First-principles data

the study of adsorption in HSE06 (starting from r2SCAN+rVV10's structures) gives Bi2Sr4O(110) [I4mm, No. 107] (remark: at this coverage) an adsorption energy of H by HSE06 of 0.47 eV.
RPBE predicts that InCu4Mg(110) [F-43m, No. 216] (slab: large) has an adsorption energy of H by RPBE of -0.12 eV.
r²SCAN predicts that Cu4Ti3 [I4/mmm, No. 139] has an elongation of the equilibrium shape of 1.05, a flatness of the equilibrium shape of 1, a mean surface energy of the equilibrium shape of 2.113 J/m², a formation energy of a 5 nm particle of 0.088 eV per atom and a sphericity of the equilibrium shape of 0.95.
DD-RSH-CAM with spin-orbit coupling gives La2ZrSe5 [Pnma] a calculated band gap of 1.34 eV.